## triclinic Ba1 P10 Si7 (P1), Vac_Ba defect
r2SCAN with HSE06 band edges results
ε(2+/-) − E_v: 0.58 eV
E_c − ε(2+/-): 0.80 eV
ε(-/2-) − E_v: 0.71 eV
E_c − ε(-/2-): 0.67 eV

## orthorhombic F2 O1 Pt1 (Pca21), (010) surface, top layer F, then F and Pt, from the bulk band edges
r2SCAN+rVV10 results
conduction band minimum below the vacuum level: 8.3 eV

## Sr2Mg17 (P63/mmc), (10-11) surface, ending in Mg (out of 3 Mg) over Sr
r²SCAN results
work function: 3.4 eV

## orthorhombic N2 O1 Si2 (Cmc21), Mo_i defect
r2SCAN with HSE06 band edges results
remark: further charges may be stable
ε(3+/2+) − E_v: 1.18 eV
E_c − ε(3+/2+): 5.43 eV
ε(2+/0) − E_v: 3.05 eV
E_c − ε(2+/0): 3.56 eV
ε(0/-) − E_v: 4.24 eV
E_c − ε(0/-): 2.37 eV